Calculated properties

## monoclinic Mo4SSe6Te (Pm, #6)
r2SCAN+D3(BJ) results
lattice constant a: 5.734 Å
lattice constant b: 3.313 Å
lattice constant c: 13.12 Å

## orthorhombic In2Ga3Al2Sb7 (Imm2, #44), neutral Sb vacancy (VSb) (site 3 of 7), 28 atoms per supercell, pure elements as reference
HSE06 results
remark: doubtful: it includes the strain energy of another functional's geometry
defect formation energy: 2.62 eV

## rhombohedral SrMg2Rh (R3m, #160)
PBEsol results
density of states within about 0.2 eV of the Fermi level: 0.482 states/eV per atom
mean Fermi velocity: 5.147 10⁵ m/s
shear modulus (Hill average): 16.77 GPa
Young's modulus (Hill average): 44.12 GPa
elastic constant C11: 74.76 GPa
elastic constant C12: 42.49 GPa

## orthorhombic Ti2TaRu3 (Cmmm, #65)
PBEsol results
elastic Debye temperature: 422.6 K

## (11-20) trigonal InGaPSb surface (P3m1, #156), 8.4 Å thick
PET-MAD-S 1.6 (machine-learned potential) results
surface energy: 0.28 J/m2

## tetragonal Ca3Ni4Cu4 (I-42m, #121), substitutional Fe on the Cu site (FeCu), 1 out of 12
HSE06 results
remark: doubtful: it includes the strain energy of another functional's geometry
substitution energy: 0.19 eV

## orthorhombic MnWFeB2 (Cmmm, #65)
PBEsol results
energy of formation: -0.42 eV/atom

## orthorhombic Ga2Al3P4Sb (Imm2, #44), substitutional As on the P site (AsP) (site 3 of 4), 1 out of 12
r2SCAN results
calculated widest gap near the Fermi level: 1.094 eV
calculated gap between filled and empty levels: 1.094 eV